Calculated properties

Compound, System, Method, Remark, Bader effective charge of oxygen in the ground state [e], "Bader charge on O in the core-hole state, including the charge of the hole [e]"
surface-hydroxylated m-HfO2(-111) (2.3 OH_t and 2.3 OH_br per nm²), "surface O atom (bonded to H and Hf, and to Hf of the adsorbate; donating an H bond to Br; 0.1 Å above the adsorbate-free surface's top heavy atom) beside reacted HfBr4 (split into Br3Hf (on Hf and O) and Br (on Hf)), surface concentration Γ = 0.76 nm⁻²", r2SCAN on r2SCAN+rVV10 geometries, other products may be lower, -1.31, -0.82